| Crystal | Space group | Method | Average volume per atom [Å^3/atom] |
|---|---|---|---|
| Cu2AsPO7 | Cm | r2SCAN+U | 11.5 |
| C15H15CuNO5 | P21 | r2SCAN+rVV10 | 9.1 |
| MgMnHfS4 (magnesium manganese hafnium sulfide) | No. 74 | r2SCAN meta-GGA | 21.4 |
| Cs2B12I12 | R-3 | r2SCAN+rVV10 | 30.1 |
| Sc2Zr3Zn3 intermetallic | No. 71 | r2SCAN meta-GGA | 19.7 |
| KBiTe2 (potassium bismuth telluride) | No. 166 | r2SCAN+rVV10 | 36.4 |
| MoFeP | P-62m | r2SCAN meta-GGA | 12.2 |
| Cs2Li2PaS4 | C2/m | r2SCAN+rVV10 | 26.3 |
| TaNb14Mo intermetallic | No. 123 | r2SCAN meta-GGA | 17.9 |
| Pd5Cu2Au intermetallic | No. 71 | r2SCAN meta-GGA | 14.6 |
| LiTbGe | P-62m | r2SCAN meta-GGA | 20.5 |
| Sc2Pd4GaSi | Amm2 | r2SCAN meta-GGA | 16.2 |
| MoCr22C6 | Fm-3m | r2SCAN meta-GGA | 10.6 |
| Sc8Fe2In intermetallic | No. 44 | r2SCAN meta-GGA | 21.2 |
| La2Zn2Si (lanthanum zinc silicide) | No. 12 | r2SCAN meta-GGA | 24.5 |
| Y2Rh2Sn intermetallic | No. 71 | r2SCAN meta-GGA | 21.2 |
| Ra3HgNb2O9 (radium mercury niobium oxide) | No. 164 | r2SCAN meta-GGA | 15.4 |
| Zr2SnN (zirconium tin nitride) | No. 194 | r2SCAN meta-GGA | 17.3 |
| ScMg5 intermetallic | No. 65 | r2SCAN meta-GGA | 22.8 |
| Ba3Pt2Au3 intermetallic | No. 63 | r2SCAN meta-GGA | 28.9 |
| HfZr3BN3 | Pm-3m | r2SCAN meta-GGA | 12.5 |
| MgIrF6 (magnesium iridium fluoride) | No. 149 | r2SCAN meta-GGA | 11.8 |
| Zr4MoIn3 intermetallic | No. 123 | r2SCAN meta-GGA | 21.4 |
| Ti6Fe5Ru intermetallic | No. 71 | r2SCAN meta-GGA | 13.0 |
| SbS2 | No. 4 | r2SCAN+rVV10 | 24.1 |
| Li4FeO(PO4)2 | No. 12 | r2SCAN+U | 10.3 |
| SrRu2Zn2C (strontium ruthenium zinc carbide) | No. 123 | r2SCAN meta-GGA | 16.0 |
| PdAl4Ge (palladium aluminum germanide) | No. 141 | r2SCAN meta-GGA | 17.8 |
| Zr2N (zirconium nitride) | No. 166 | r2SCAN meta-GGA | 16.4 |
| Dy5Mn2O12 (dysprosium manganese oxide) | No. 12 | r2SCAN+U | 12.6 |
| HfMo2Al2 intermetallic | No. 127 | r2SCAN meta-GGA | 16.4 |
| La3Zn2Si2 | Immm | r2SCAN meta-GGA | 25.0 |